| Formula | Space group | Case | Method | Remark | Isotropic ²⁷Al hyperfine coupling a [MHz] | Axial ²⁷Al hyperfine coupling b (A∥ = a + 2b) [MHz] |
|---|---|---|---|---|---|---|
| wurtzite AlN | - | complex formed by a Hf dopant on an Al site and a Hf dopant on an Al site, charge -1, spin 1/2, about Cs symmetry, nucleus: Al with 4 N at 1.83 to 1.91 Å, 3.01 Å from the atom with the most spin | r2SCAN on HSE06 geometries | the isotropic part lacks core polarization | 7.89 | 1.48 |
| α-Al₂O₃ | #167 | Ir interstitial, charge +2, spin 1/2, about Ci symmetry, nucleus: Al with 6 O at 1.82 to 2.08 Å, 2.87 Å from the atom with the most spin, mean of 2 alike | HSE | the isotropic part lacks core polarization | -2.92 | 0.57 |